Calculated properties

crystal, space group, functional, result
CsCl-type cesium hydride, No. 221, "the study of doping limits (r2SCAN, against HSE06's band edges)", p-type doping limit relative to the valence band maximum 1.85 eV; n-type doping limit below the conduction band minimum 0.78 eV
rhombohedral CsLuS2, No. 166, "the study of doping limits (r2SCAN+rVV10, against HSE06's band edges)", p-type doping limit relative to the valence band maximum -0.36 eV; n-type doping limit below the conduction band minimum -0.79 eV
hexagonal magnesium boron nitride, -, "the study of doping limits (r2SCAN, against HSE06's band edges)", p-type doping limit relative to the valence band maximum 0.42 eV; n-type doping limit below the conduction band minimum -1.20 eV; larger of the doping-limit offsets EC − E_lim(n) and E_lim(p) − EV 0.42 eV
tetragonal Cs2ZnO2, No. 139, "the study of doping limits (r2SCAN, against HSE06's band edges)", p-type doping limit relative to the valence band maximum 0.57 eV; n-type doping limit below the conduction band minimum -0.19 eV
β-copper(I) iodide, No. 186, "the study of doping limits (r2SCAN, against HSE06's band edges)", p-type doping limit relative to the valence band maximum -0.54 eV; n-type doping limit below the conduction band minimum 2.22 eV
B4 magnesium selenide, -, "the study of doping limits (r2SCAN, against HSE06's band edges)", p-type doping limit relative to the valence band maximum 0.27 eV; n-type doping limit below the conduction band minimum -0.65 eV
orthorhombic BaLu2Te4, No. 62, "the study of doping limits (r2SCAN+rVV10, against HSE06's band edges)", p-type doping limit relative to the valence band maximum -0.96 eV; n-type doping limit below the conduction band minimum -0.97 eV
rock-salt magnesium sulfide, -, "the study of doping limits (r2SCAN+rVV10, against HSE06's band edges)", p-type doping limit relative to the valence band maximum -0.12 eV; n-type doping limit below the conduction band minimum 0.05 eV
zinc-blende beryllium telluride, -, "the study of doping limits (r2SCAN+rVV10, against HSE06's band edges)", p-type doping limit relative to the valence band maximum -1.01 eV; n-type doping limit below the conduction band minimum 0.61 eV
InI, Fm-3m, "the study of doping limits (r2SCAN, against HSE06's band edges)", p-type doping limit relative to the valence band maximum 0.19 eV
tetragonal Na3MgSbS, No. 129, "the study of doping limits (r2SCAN+rVV10, against HSE06's band edges)", p-type doping limit relative to the valence band maximum 0.42 eV; n-type doping limit below the conduction band minimum 0.02 eV; larger of the doping-limit offsets EC − E_lim(n) and E_lim(p) − EV 0.42 eV
monoclinic Na2SnS3, No. 12, "the study of doping limits (r2SCAN+rVV10, against HSE06's band edges)", p-type doping limit relative to the valence band maximum 0.69 eV; n-type doping limit below the conduction band minimum -0.10 eV; doping limit (lesser of n-type and p-type) -0.10 eV
orthorhombic Cs2SnI2Cl2, No. 42, "the study of doping limits (r2SCAN+rVV10, against HSE06's band edges)", p-type doping limit relative to the valence band maximum -0.22 eV; n-type doping limit below the conduction band minimum 1.01 eV
chalcopyrite zinc tin phosphide, -, "the study of doping limits (r2SCAN+rVV10, against HSE06's band edges)", p-type doping limit relative to the valence band maximum -0.03 eV; n-type doping limit below the conduction band minimum 0.25 eV
cubic Li3NbSe4, No. 215, "the study of doping limits (r2SCAN+rVV10, against HSE06's band edges)", p-type doping limit relative to the valence band maximum 0.94 eV; n-type doping limit below the conduction band minimum 0.62 eV; doping limit (lesser of n-type and p-type) 0.62 eV
InCl, Cmcm, "the study of doping limits (r2SCAN+rVV10, against HSE06's band edges)", p-type doping limit relative to the valence band maximum -0.01 eV; n-type doping limit below the conduction band minimum 0.81 eV
orthorhombic Ga4SbAs3, No. 31, "the study of doping limits (r2SCAN+rVV10, against HSE06's band edges)", p-type doping limit relative to the valence band maximum -1.02 eV; n-type doping limit below the conduction band minimum -0.21 eV